r²SCAN+D3(BJ) predicts that a two-dimensional structure of As2Te3 (space group C2/m, #12) (N = 2 layers) has an electron affinity (EA) of 4.21 eV.

DFT (r2SCAN) gives the (010) surface of CdBiS2Br (space group C2/m) (8.0 Å film) an electron affinity (EA) of 4.11 eV.

PBE+D3(BJ) predicts that ordered Al0.5Ga0.5P0.5As0.5 (space group R3m, #160) has a maximum zone-centre phonon frequency ω_max of the modelled cell of 452.7 cm^-1.

DFT (r2SCAN) predicts that the (001) face of NiPd2RuGe2 (space group P-4m2, #115) (12.8 Å thick film) has a density of states within about 0.2 eV of the Fermi energy of 0.819 states/eV per atom.